DFT results

HSE06 run on α-quartz GeO2, Pt interstitial migration, net charge 0 finished: Em along [0 0 1] = 0.72 eV
r2SCAN run on ZnSe, Ti interstitial migration, singly positive, unpaired electrons: 3 (remark: The search reached its limit of time before it had tried every likely hop, so a lower path is likelier than usual; If the spin changes on the way, to 1 unpaired electrons, the barrier in r2SCAN could be as low as 1.28 eV) finished: 3D migration barrier = 1.47 eV